Simulation summary

Ta8Tc [I4/mmm, #139] by r2SCAN => real part of the relative permittivity at 633 nm 1.6, absorptive part ε_2 of the complex permittivity for 633 nm light 16
EuCoOS [P63mc, #186] by r2SCAN => real part of the relative permittivity at 633 nm 3.2, absorptive part ε_2 of the complex permittivity for 633 nm light 2.7
Y4BiSe2 [Cmcm, #63] by r2SCAN+rVV10 => real part of the relative permittivity at 633 nm -0.03, absorptive part ε_2 of the complex permittivity for 633 nm light 11
Zr2Ni2Pd [P4/mbm, #127] by r2SCAN => real part of the relative permittivity at 633 nm 1.8, absorptive part ε_2 of the complex permittivity for 633 nm light 20